DFT results

tetragonal As1 B2 N1 (space group P-4m2, No. 115), -1% isotropic strain within the (110) plane by MACE-MPA-0+D3(BJ) (machine-learned potential) (remark: doubtful: it relaxed to a cell whose proportions differ from the given one's by over 8%) -> average volume per atom 9 Å³ per atom
monoclinic Al2 As3 Ga1 (space group Cm, No. 8), ordered, space group Cm, 39% unlike pairs by GGA-PBE -> average volume per atom 24 Å³ per atom